Simulation summary

tetragonal AgCuSn [I4/mmm, No. 139], uniaxially strained by +2.4% along [110] by DFT-PBEsol => near-Fermi-level density of states (DOS, window half-width ≈ 0.2 eV) 0.332 states/eV per atom
Sn2CS [P63/mmc] by DFT-PBEsol (remark: doubtful) => near-Fermi-level density of states (DOS, window half-width ≈ 0.2 eV) 0.319 states/eV per atom
hexagonal PtTe [P63/mmc, No. 194] by DFT-PBEsol => near-Fermi-level density of states (DOS, window half-width ≈ 0.2 eV) 0.561 states/eV per atom, average Fermi velocity 6.514 10⁵ m/s, relative energy vs. the R-3m polymorph 132.0 meV atom⁻¹
rhombohedral FeCo3Si4 [R3, No. 146] by DFT-PBE => near-Fermi-level density of states (DOS, window half-width ≈ 0.2 eV) 0.663 states/eV per atom, DOS spin polarization near E_F -36.58 %, largest local spin magnetic moment μ_spin 0.285 μB
CsCl-type nickel monoaluminide, (001) plane strained biaxially by -0.75% by DFT-PBE => near-Fermi-level density of states (DOS, window half-width ≈ 0.2 eV) 0.415 states/eV per atom, average Fermi velocity 7.297 10⁵ m/s
tetragonal Ca2BiTaO6 [P4/mmm, No. 123] by DFT-r2SCAN => near-Fermi-level density of states (DOS, window half-width ≈ 0.2 eV) 0.112 states/eV per atom
tetragonal FeNi2 [I4/mmm, No. 139] by AM05 => near-Fermi-level density of states (DOS, window half-width ≈ 0.2 eV) 0.849 states/eV per atom, average Fermi velocity 3.517 10⁵ m/s, DOS spin polarization near E_F -50.99 %, largest local spin magnetic moment μ_spin 2.482 μB, relative energy vs. the Cmmm polymorph 16.88 meV atom⁻¹
trigonal InAl2 [P-3m1, No. 164] by WC (remark: doubtful: the k-mesh, or the interpolation on it, may be too coarse) => near-Fermi-level density of states (DOS, window half-width ≈ 0.2 eV) 0.445 states/eV per atom
monoclinic copper indium ditelluride (CuInTe2) [C2/m, No. 12], (100) plane strained biaxially by +1% by DFT-PBE => near-Fermi-level density of states (DOS, window half-width ≈ 0.2 eV) 0.659 states/eV per atom, average Fermi velocity 5.652 10⁵ m/s, strain energy E_s 0.952 meV atom⁻¹, average in-plane stress (tensile positive) 0.740 GPa
rhombohedral Cu2Co3Ni3 [R-3m, No. 166], at 20 GPa by DFT-PBE => near-Fermi-level density of states (DOS, window half-width ≈ 0.2 eV) 1.197 states/eV per atom, DOS spin polarization near E_F -75.43 %, largest local spin magnetic moment μ_spin 1.762 μB
orthorhombic TaNbC2 [Pmm2, No. 25], keeping the TaNbN2 lattice by DFT-PBEsol => near-Fermi-level density of states (DOS, window half-width ≈ 0.2 eV) 0.709 states/eV per atom, average Fermi velocity 4.001 10⁵ m/s
cubic LaPb3 [Pm-3m, No. 221], keeping the LaSn3 lattice by AM05 (remark: doubtful) => near-Fermi-level density of states (DOS, window half-width ≈ 0.2 eV) 0.637 states/eV per atom, average Fermi velocity 5.577 10⁵ m/s
trigonal TaSnSe4 [P-3m1, No. 164] by DFT (LDA) => near-Fermi-level density of states (DOS, window half-width ≈ 0.2 eV) 0.345 states/eV per atom
monoclinic Ru2FeNi [C2/m, No. 12], (001) plane strained biaxially by +2.4% by PW91 => near-Fermi-level density of states (DOS, window half-width ≈ 0.2 eV) 1.169 states/eV per atom, average Fermi velocity 3.510 10⁵ m/s, DOS spin polarization near E_F -5.63 %, largest local spin magnetic moment μ_spin 2.474 μB
rhombohedral GaBAsSb [R3m, No. 160] by DFT-PBE (remark: doubtful) => near-Fermi-level density of states (DOS, window half-width ≈ 0.2 eV) 0.350 states/eV per atom
orthorhombic Ti3ZrN2 [Amm2, No. 38], at 15 GPa by DFT (LDA) => near-Fermi-level density of states (DOS, window half-width ≈ 0.2 eV) 0.485 states/eV per atom